| compound | case | method | remark | E_th (thermochemical, 0 K) [eV] |
|---|---|---|---|---|
| gas-phase electron-impact dissociative ionization e + CF₃OCF=CF₂ → CF₃OCFCF⁺ + F + 2e | parent molecule: perfluoro(methyl vinyl ether) | ωB97M-V//ωB97X-D3(BJ) | a ground state's spin is unsure | 14.95 |
| gas-phase DEA reaction WO₂Cl₂ + e⁻ → WO₂Cl⁻ + Cl | - | r2SCAN-D4//ωB97X-D3(BJ) | not checked against measurements | 2.38 |
| gas-phase ion-pair formation e⁻ + AlMe2(PH3) → AlMe2⁻ + PH3⁺ + e⁻ | - | CCSD(T)//ωB97X-D3(BJ) | not checked against measurements | 9.22 |
| dissociative electron ionisation of an isolated SiBr₄ molecule giving neutral SiBr₃, Br⁺ and 2 outgoing electrons | - | CCSD(T)//ωB97X-D3(BJ) | not checked against measurements | 15.42 |
| gas-phase dissociative electron attachment e⁻ + AlMe2(CH2Ph) → AlMe(CH2Ph) + CH3⁻ | - | B2GP-PLYP-D3(BJ)//ωB97X-D3(BJ) | not checked against measurements | 3.50 |
| dissociative attachment process e + FCN → F⁻ + CN in the gas phase | parent molecule: cyanogen fluoride | CCSD(T)//ωB97X-D3(BJ) | not checked against measurements | 1.85 |
| the gas-phase dissociative electron attachment e⁻ + V(OH)2 → V(OH)⁻ + OH | - | r2SCAN-D4//ωB97X-D3(BJ) | not checked against measurements | 4.54 |
| gas-phase dissociative ionization e⁻ + Al(CH2tBu)Cl2 → Al(CH2tBu)Cl⁺ + Cl + 2 e⁻ | - | r2SCAN-D4//ωB97X-D3(BJ) | not checked against measurements | 11.44 |
| gas-phase ion-pair formation e⁻ + MoCp2F2 → MoCpF2⁺ + Cp⁻ + e⁻ | - | B2GP-PLYP-D3(BJ)//ωB97X-D3(BJ) | not checked against measurements; a ground state's spin is unsure | 8.10 |
| the gas-phase dissociative electron attachment e⁻ + TiCl4(NH3) → TiCl3(NH3) + Cl⁻ | - | ωB97M-V//ωB97X-D3(BJ) | not checked against measurements | -0.60 |
| e + GeF₃Br → Br + GeF₃+ + 2e (dissociative ionization, gas phase) | - | ωB97M-V//ωB97X-D3(BJ) | not checked against measurements | 13.41 |
| gas-phase ion-pair formation e⁻ + RhCp(CO)(PMe3) → RhCp(CO)⁻ + PMe3⁺ + e⁻ | - | r2SCAN-D4//ωB97X-D3(BJ) | not checked against measurements | 8.59 |
| the gas-phase dissociative electron attachment e⁻ + Re(O)H → ReO⁻ + H | - | ωB97M-V//ωB97X-D3(BJ) | not checked against measurements; a ground state's spin is unsure | 1.65 |
| gas-phase dissociative electron attachment e⁻ + Ta(NEt)F3 → Ta(NEt)F2⁻ + F | - | B2GP-PLYP-D3(BJ)//ωB97X-D3(BJ) | not checked against measurements | 5.13 |
| the gas-phase dissociative ionization e⁻ + HfCl(NH2)3 → HfCl(NH2)2⁺ + NH2 + 2 e⁻ | - | PBE0-D3(BJ)//ωB97X-D3(BJ) | not checked against measurements | 10.91 |
| gas-phase dissociative electron attachment e⁻ + SnMe(NH2)3 → SnMe(NH2)2 + NH2⁻ | - | B2GP-PLYP-D3(BJ)//ωB97X-D3(BJ) | not checked against measurements | 2.48 |
| dissociative attachment process e + WSCl₄ → S⁻ + WCl₄ in the gas phase | - | PBE0-D3(BJ)//ωB97X-D3(BJ) | not checked against measurements | 1.93 |
| the gas-phase dissociative ionization e⁻ + IrOCl2 → IrOCl + Cl⁺ + 2 e⁻ | - | ωB97M-V//ωB97X-D3(BJ) | not checked against measurements | 15.97 |
| gas-phase dissociative ionization e⁻ + MoOCl(OMe) → MoCl(OMe) + O⁺ + 2 e⁻ | - | r2SCAN-D4//ωB97X-D3(BJ) | not checked against measurements | 20.51 |
| gas-phase dissociative ionization e⁻ + i-C3F7I → CF3CFI⁺ + CF3 + 2 e⁻ | parent molecule: heptafluoro-2-iodopropane | B2GP-PLYP-D3(BJ)//ωB97X-D3(BJ) | this method's mean absolute error is over its lab check's limit | 12.18 |
| dissociative attachment process e + PO₂F → O⁻ + POF in the gas phase | - | PBE0-D3(BJ)//ωB97X-D3(BJ) | not checked against measurements | 3.30 |
| gas-phase dissociative electron attachment e⁻ + HfF2(NMe2)2 → HfF2(NMe2)⁻ + NMe2 | - | r2SCAN-D4//ωB97X-D3(BJ) | not checked against measurements | 3.22 |
| gas-phase dissociative ionization e⁻ + BCl(OMe) → BCl⁺ + OCH3 + 2 e⁻ | - | ωB97M-V//ωB97X-D3(BJ) | not checked against measurements | 13.93 |
| the gas-phase dissociative ionization e⁻ + GaMe2(AsH3) → GaMe(AsH3)⁺ + CH3 + 2 e⁻ | - | r2SCAN-D4//ωB97X-D3(BJ) | not checked against measurements | 8.46 |
| the gas-phase ion-pair formation e⁻ + Rh(Me-amd)(C2H4)2 → Rh(Me-amd)(C2H4)⁻ + C2H4⁺ + e⁻ | Me-amd: N,N'-dimethylacetamidinato | r2SCAN-D4//ωB97X-D3(BJ) | not checked against measurements | 11.22 |
| gas-phase dissociative ionization e⁻ + GeHMeCl2 → GeMeCl2⁺ + H + 2 e⁻ | - | CCSD(T)//ωB97X-D3(BJ) | not checked against measurements | 11.13 |
| gas-phase ion-pair formation e⁻ + Hf(NMe2)(OH)3 → Hf(NMe2)(OH)2⁺ + OH⁻ + e⁻ | - | B2GP-PLYP-D3(BJ)//ωB97X-D3(BJ) | not checked against measurements | 9.84 |
| gas-phase dissociative ionization e⁻ + TMDSO → (CH3)2SiHOSiH(CH2)CH3⁺ (rearranged) + H + 2 e⁻ | parent molecule: 1,1,3,3-tetramethyldisiloxane | B2GP-PLYP-D3(BJ)//ωB97X-D3(BJ) | not checked against measurements | 9.72 |
| the gas-phase dissociative ionization e⁻ + TaF3Cl2 → TaF3Cl⁺ + Cl + 2 e⁻ | - | CCSD(T)//ωB97X-D3(BJ) | not checked against measurements | 11.64 |
| gas-phase dissociative electron attachment e⁻ + HfCp(OH) → HfCp⁻ + OH | - | PBE0-D3(BJ)//ωB97X-D3(BJ) | not checked against measurements | 5.12 |
| gas-phase dissociative ionization e⁻ + PhOMe → OPh⁺ + CH3 + 2 e⁻ | parent molecule: anisole | CCSD(T)//ωB97X-D3(BJ) | - | 11.29 |
| gas-phase dissociative electron attachment e⁻ + SnMe3(OPh) → SnMe3⁻ + OPh | - | PBE0-D3(BJ)//ωB97X-D3(BJ) | not checked against measurements | 1.34 |